DFT results

rutile germanium dioxide (P42/mnm), ε_biax = -0.75% in the (110) plane by hybrid DFT (HSE06) => calculated E_g (direct) 3.947 eV [lab value: unstrained GeO2 (rutile, P42/mnm): band gap = 4.6 eV]
stannite copper cadmium germanium selenide, +1.6% [100] uniaxial strain by HSE12s => calculated E_g (direct) 1.135 eV, energy difference ΔE with respect to the unstrained lattice 0.823 meV per atom, σ (uniaxial, tension positive) 0.720 GPa [lab value: unstrained Cu2CdGeSe4 (α, stannite type, I-42m): band gap = 1.2 eV]
anti-ReO3 copper nitride, ε_biax = +0.75% in the (001) plane by hybrid DFT (HSE06) => calculated E_g (direct) 1.717 eV, energy difference ΔE with respect to the unstrained lattice 1.275 meV per atom, average in-plane stress (σ_xx + σ_yy)/2 (tensile > 0) 1.933 GPa [lab value: Cu3N (Pm-3m): smallest direct gap = 1.79 eV (direct Tauc gap, N-rich film sputtered in pure N2 at 3.5 Pa, surface oxidised, transmission)]
MgIn2Se4 (magnesium indium selenide) (I-42m), ε_biax = +0.8% in the (110) plane by r2SCAN+D3(BJ) => calculated E_g (direct) 1.508 eV